The recoil ejection of SiCl3 from the surface of H/Si(100)-(2×1) (1 H per dimer atom) + HCl (3.4 nm⁻²) (COM kick to SiCl3 along the outward normal, E_recoil = 4.373 eV, 1 Si-Si bond to slab, group's Si at depth 1.19 Å from topmost atom, A_cell = 1.18 nm², T = 0 K, one run) was studied in r2SCAN molecular dynamics, where its largest displacement in the slab (as the SiCl3 comes clear) equals 0.71 Å.

The recoil ejection of OH from the surface of 4H-SiC(0001), with one OH on each top Si atom (recoil: 6.957 eV to whole OH, direction: outward normal, surface attachment: 1 O-Si bond, depth of group's O below highest atom: 0.41 Å, cell: 0.98 nm², temperature: 0 K, one trajectory) was studied in r2SCAN molecular dynamics, where its largest displacement in the slab (as the OH comes clear) equals 0.39 Å.

The recoil ejection of Cl from the surface of slab of Si0.5Ge0.5(100)-(2×1) with each dimer atom capped by a single H and HCl subsequently added at an areal density of 4.9 nm⁻² (4.294 eV Cl recoil perpendicular to and away from the surface, outermost site, 1 Cl–Si surface bond, cell area 1.22 nm², 0 K, one run) was studied in r2SCAN molecular dynamics, where its largest displacement in the slab (as the Cl3Si comes clear) equals 0.77 Å.

The recoil ejection of OH from the surface of hydroxylated α-Al2O3(1-102), with 4.1 terminal OH and 4.1 bridging OH per nm² (recoil: 6.946 eV to whole OH, direction: outward normal, surface attachment: 1 O-Al bond, depth of group's O below highest atom: 0.75 Å, cell: 1.22 nm², temperature: 0 K, one trajectory) was studied in r2SCAN molecular dynamics, where its largest displacement in the slab (as the OH comes clear) equals 0.37 Å.